| crystal | symmetry | system | functional | remark | result |
|---|---|---|---|---|---|
| Hg4SnSe4Te | R3m | - | PBEsol | - | volume 24.3 Å³/atom |
| trigonal Ta$_{2}$NbC$_{3}$ | #164 | at 3 GPa | PBE | - | lattice constant a 3.159 Å; lattice constant c 7.734 Å; density 12.20 g/cm³; mean distance to the nearest neighbour 2.226 Å; shortest distance from Nb to its first shell of neighbours 2.242 Å; longest distance from Nb to its first shell of neighbours 2.242 Å |
| rhombohedral BaMgSe$_{2}$ | #166 | at 4 GPa | PBE+D4 | doubtful; without LO-TO splitting | highest zone-center phonon frequency 339 cm-1 |
| rhombohedral Sc$_{2}$Co$_{17}$B$_{3}$ | #166 | - | PBE | - | largest spin moment on one atom 1.680 μB |